Compound  Symmetry  Theory  Result
monoclinic SrYbZn₂O₄ (strontium ytterbium zinc oxide)  P2₁/c, #14  DFT (r2SCAN)  cell volume per atom 12.8 Å3/atom
sulvanite-type Cu₃TaTe₄  -  r2SCAN+rVV10  density 7.12 g cm⁻³; signed distance to the hull of all other phases (positive above) -70 meV per atom; atomization energy per atom 4.14 eV/atom
trigonal Ga₂TaO₃ (gallium tantalum oxide)  P3̄1m, #162  r2SCAN+rVV10  ΔEf -1.93 eV/atom
orthorhombic CoSbSe  Pca2₁, #29  hybrid DFT (HSE06)  computed energy band gap 1.16 eV